Simulation summary

* Br₄Cs₂Fr₃H (#12): r²SCAN (remark: doubtful: the cell and its end members may not have kept one structure) energy of mixing from Fr5HBr4 and Cs5HBr4 in the I4/m structure 0.874 meV/atom